First-principles data

The (100) facet of rock-salt titanium nitride was studied in RPBE, where its hydrogen adsorption energy calculated with the RPBE functional equals 0.396 eV. Within RPBE, the (10-11) facet of YCu2P2 [P-3m1] is found to have a hydrogen adsorption energy calculated with the RPBE functional of -0.083 eV. Within RPBE, the (0001) facet of RbIn [R-3m] is found to have a hydrogen adsorption energy calculated with the RPBE functional of 0.26 eV. Zr3ZnGa3 [C2/m] was studied in RPBE, where its hydrogen adsorption energy calculated with the RPBE functional equals -0.358 eV.